Computed values

At the GGA-PBE level, In3AlP2N2 (space group Amm2) shows a lattice constant a of 3.720 Å, a lattice constant b of 7.718 Å, a lattice constant c of 10.72 Å, a density of 4.976 g/cm³ and a mean distance to the nearest neighbour of 2.210 Å.
According to GGA-PBEsol, high-temperature tetragonal NbPO5 has a hole mass (harmonic mean over directions) of 2.132 m_e.
At the GGA-PBEsol level, MoCSi (space group I4mm, #107) ((001) biaxial strain, ε∥ = +3%, ε⊥ = 0) shows a density of states within about 0.2 eV of the Fermi level of 0.464 states/eV per atom, a mean Fermi velocity of 4.059 10⁵ m/s, an energy relative to the unstrained cell of 23.59 meV/atom and a mean in-plane stress, positive in tension of 10.24 GPa.
According to r²SCAN, Zn3CdSeTe3 (space group P3m1, #156) has a mean electron effective mass of 0.13 electron masses.
According to rVV10, AlGaB2N4 (space group Pmm2, #25) has a computed band gap of 2.4 eV.
According to DFT-LDA, ZnPbSe2 (space group P3m1, #156) has a volume of 28 Å³ per atom.
According to DFT-LDA, SnSi5 (space group P3m1) (on the lattice of GeSi5) has an elastic constant C44 of 48.47 GPa, a Poisson's ratio (Hill average) of 0.312, a longitudinal speed of sound in a polycrystal of 7.045 km/s, a transverse speed of sound in a polycrystal of 3.681 km/s and an elastic Debye temperature of 452.4 K.
According to rigid-ion Morse (force field), TiSiO4 (space group Pmma, #51) (remark: without LO-TO splitting) has a highest zone-center phonon frequency of 1058 cm⁻¹.
At the r²SCAN level, TaTiO4 (space group P-421m, #113) (biaxially strained by -1.5% in the (001) plane) shows a strain normal to the (001) plane of 1.476 %.
According to GGA-PBEsol, Zn2PdTi (space group Fm-3m, #225) has a density of states within about 0.2 eV of the Fermi level of 0.507 states/eV per atom and a mean Fermi velocity of 3.112 10⁵ m/s.
At the PET-OMat-S (machine-learned potential) level, Al9Nb2TaTi4 (space group Pmmm, #47) (biaxially strained by +2% in the (010) plane) shows a volume of 17 Å³ per atom.
At the r²SCAN level, NiIrRu2Si8 (space group P2/m, #10) (biaxially strained by +0.5% in the (001) plane) shows a density of states within about 0.4 eV of the Fermi level of 0.394 states/eV per atom, an energy relative to the unstrained cell of 0.265 meV/atom and a mean in-plane stress, positive in tension of 0.758 GPa.
At the DFT-LDA level, a sheet of Bi3AsSe3Te3 (remark: doubtful) shows an ionization potential of 5.6 eV.
According to HSE06@PBE, Al2CdS4 (space group I-4, #82) has a computed smallest direct gap of 4.147 eV. As measured, it has a band gap of 4.2 eV (tetragonal, approximate).
According to GGA-PBEsol, Sn2CSi5 (space group Cmm2, #35) (ε_[100] = -3%, uniaxial) has a volume of 20 Å³ per atom.
According to LDA (VWN), ordered In0.5Ga0.5S (space group P-6m2, #187) has a computed smallest direct gap of 0.801 eV.
At the GGA-PBEsol level, HfGeSi2O8 (space group Immm, #71) (using the HfSnSi2O8 cell parameters) shows a hole mass (harmonic mean over directions) of 1.585 m_e.
According to vdW-DF-cx, YHg (space group Pm-3m) (+2% biaxial strain in the (001) plane) has a density of states within about 0.2 eV of the Fermi level of 1.136 states/eV per atom, a mean Fermi velocity of 3.175 10⁵ m/s, an energy relative to the unstrained cell of 5.054 meV/atom and a mean in-plane stress, positive in tension of 1.383 GPa.
According to r2SCAN+rVV10, Sn2VMoSe8 (space group P2/m, #10) (under an applied pressure of 4 GPa) has a density of states within about 0.4 eV of the Fermi level of 0.509 states/eV per atom.
According to DFT-LDA, ordered Ta0.5Nb0.5Al3 (space group Cmmm, #65) has a computed band gap of 0.0 eV.
According to GGA-PBE, MoNi6Si6 (space group P6/mmm, #191) (biaxially strained by -1.2% in the (0001) plane) has a strain normal to the (0001) plane of 0.645 %.
At the GGA-PBEsol level, Na2SeO4 (space group Fddd, #70) (using the Na2SO4 cell parameters) shows a computed smallest direct gap of 3.611 eV.
At the MACE-MPA-0 (machine-learned potential) level, Sn2Au3Ni3 (space group Pmm2, #25) (remark: without LO-TO splitting) shows a highest zone-center phonon frequency of 172 cm⁻¹.
At the rev-vdW-DF2 level, GeScInTe4 (space group R3m, #160) shows a density of 5.936 g/cm³, a mean distance to the nearest neighbour of 2.878 Å, a lattice constant a of 4.159 Å, a lattice constant c of 41.61 Å and a mean distance from the In site to its 6 nearest neighbours of 3.068 Å.
At the MACE-MPA-0 (machine-learned potential) level, Al5Ag2Mn3 (space group P4/mmm, #123) shows a volume of 15 Å³ per atom.
At the GGA-PBEsol level, NbO2 (space group I4/mmm, #139) shows a formation energy of -2.6 eV per atom. Experimentally, NbO2 (I41/a) has a formation enthalpy of -190 kcal/mol, or -2.746 eV/atom (298 K).
At the vdW-DF-cx level, BHfN2Cl (space group I-4m2, #119) shows a computed smallest direct gap of 3.098 eV.
At the GGA-PBEsol level, ordered Ta0.25Nb0.75P (space group C2, #5) (biaxially strained by +3% in the (001) plane) shows a volume of 16 Å³ per atom.
According to GGA-PBEsol, CdRuFe2 (space group Fm-3m, #225) has a density of 9.707 g/cm³, a mean distance to the nearest neighbour of 2.624 Å, a lattice constant a of 6.060 Å and a mean distance from the Cd site to its 8 nearest neighbours of 2.624 Å.
According to HSE06@PBE, ordered Zr0.5Hf0.5S2 (space group Pmmn, #59) has a computed smallest direct gap of 1.736 eV.
According to PW91, In5RhCe (space group P4/mmm, #123) has a net magnetic moment of 0.1 μB per atom.
According to GGA-PBEsol, KCsBrI (space group P4mm, #99) (remark: without LO-TO splitting) has a highest zone-center phonon frequency of 94 cm⁻¹.